DFT results

formula  symmetry  functional  average DOS within approximately ±0.4 eV of the Fermi level [states/eV per atom]
W3PdGe2Si3  Fmm2  PBEsol  0.540